crystal  space group  functional  result
YRh3Si2  P6/mmm  DFT-r2SCAN  resistivity times mean free path along worst axis 38.6 ×10⁻¹⁶ Ω m²
AgCoIrF6  P-31c  r2SCAN+U  volume 14.3 Å³ per atom
Rh2IrGa4  Cmmm  DFT-r2SCAN  volume 14.9 Å³ per atom
Sr6Ag2Zn  Fmmm  DFT-r2SCAN  elastic constant (C44) 11.4 GPa; elastic constant (C55) 15.9 GPa; elastic constant (C66) 11.5 GPa
ZrNbNi  P21/m  DFT-r2SCAN  colour CIELAB (L*) 82; colour CIELAB (a*) 2; colour CIELAB (b*) 4; colour CIELAB (C*) 4
C10H6CoN6NaO8  P-1  r2SCAN+rVV10  hole mass (at 8° from [1−11]) 7.0 m_e; hole mass (at 20° from [011]) 27 m_e
Cs3Cr2O8H  C2/c  r2SCAN shifted to the HSE06 gap  onset of direct absorption at 1 per μm 4.47 eV; theoretical onset above band gap 0.03 eV; onset of direct absorption at 10 per μm 4.52 eV; direct absorption at 589 nm 0.00 per μm; efficiency of an ideal solar cell 0.5 μm thick by direct absorption 0.0 %
DyTl3  Pm-3m  DFT-r2SCAN  interband ε2 (0.5 eV) 141; interband ε2 (0.75 eV) 52; interband ε2 (1 eV) 41; interband ε2 (1.25 eV) 35; interband ε2 (1.5 eV) 27; interband ε2 (2 eV) 17
LiGa(BO3)(OH)·H2O  Cc  r2SCAN+rVV10  hole density of states mass 9.4 m_e; effective density of valence states at 300 K 7.2e+20 per cm³; distance to the next valence band 0.00 eV
YScHg  P21/m  DFT-r2SCAN  elastic constant (C44) 47.0 GPa; elastic constant (C55) 24.1 GPa; elastic constant (C66) 48.8 GPa; elastic constant (C15) -4.2 GPa; elastic constant (C25) 4.1 GPa; elastic constant (C35) -5.8 GPa
huntite-type TbCr3(BO3)4  -  r2SCAN+U shifted to the HSE06 gap  refractive index at long wavelengths 1.88; electronic permittivity 3.55; refractive index at 589 nm 1.91; birefringence at long wavelengths 0.074; birefringence at 589 nm 0.079; Abbe number 42
RbKHgO  Imm2  r2SCAN+rVV10  nearest neighbours (Hg–O) 2.26 Å; nearest neighbours (K–O) 2.60 Å; nearest neighbours (Rb–O) 2.99 Å
La2NiAl6Si4  R-3m  DFT-r2SCAN  states at the Fermi level per eV per atom of its element (La 5d) 0.44; states at the Fermi level per eV per atom of its element (La 4f) 0.058; states at the Fermi level per eV per atom of its element (Ni 3d) 0.15; states at the Fermi level per eV per atom of its element (Al 3p) 0.13; states at the Fermi level per eV per atom of its element (Si 3p) 0.13
Ti3Pt2Ga3  P-62m  DFT-r2SCAN  volume 16.0 Å³ per atom
BaSrCdSbP  Cmc21  DFT-HSE06  theoretical least direct gap 1.02 eV; theoretical band gap with spin-orbit coupling 0.96 eV; theoretical least direct gap with spin-orbit coupling 0.96 eV
C8H16N2O2  P21/c  DFT-HSE06  theoretical least direct gap 5.53 eV; theoretical band gap with spin-orbit coupling 5.53 eV